Calculated properties

According to HSE06+D3(BJ), C8H8OS2 [P-1] (+1% biaxial strain in the (001) plane) has a computed band-gap energy of 2.82 eV.
According to optB88-vdW, Sr2Te3 [P-1] (on the lattice of Sr2Se3) has a computed band-gap energy of 0.36 eV.
According to DD-PBE0, Sb2Si3S9 [P63/m] (+2% biaxial strain in the (0001) plane) has a computed band-gap energy of 2.89 eV.
At the HSE06 level, CrSrSi4O10 [P4/ncc] shows a computed band-gap energy of 4.11 eV.
At the HSE06 level, rocksalt ScSb [Fm-3m] shows a computed band-gap energy of 0.00 eV.
According to LDA, C4H12F4O2S2Sn2 [P-1] (at 4.5 GPa) has a computed band-gap energy of 3.67 eV.
According to HSE06+D3(BJ), Zr4S2Se5Te [P3m1] has a computed band-gap energy of 0.00 eV.
According to HSE06, SrRuAl2 [Cmcm] (on the lattice of SrNiAl2) has a computed band-gap energy of 0.00 eV.
According to HSE06+D3, CO2 phase I has a computed band-gap energy of 8.57 eV.
According to GFN1-xTB (tight binding), PbSnGe4Si10 [Amm2] (-0.75% biaxial strain in the (010) plane) has a computed band-gap energy of 0.00 eV.
According to PBEsol+DMFT, IrCo5Ag2 [Amm2] (-0.5% uniaxial strain along [001]) has a computed band-gap energy of 0.00 eV.
At the HSE06 level, LaIrPd [Imma] (+4.5% biaxial strain in the (001) plane) shows a computed band-gap energy of 0.00 eV.
At the rev-vdW-DF2 level, Sn3SeTe2 [P-3m1] (on the lattice of Ge3SeTe2) shows a computed band-gap energy of 0.00 eV.
At the PBEsol level, Cu6GdLaCa [P6/mmm] shows a computed band-gap energy of 0.00 eV.
According to HSE06, SiC [P-4m2] (-0.5% biaxial strain in the (001) plane) has a computed band-gap energy of 0.00 eV. Experiment gives unstrained SiC (6H, P63mc) a band gap of 2.9 eV (300 K, indirect).
According to HSE06, Pt4ZrHfSc2La2 [C222] has a computed band-gap energy of 0.00 eV.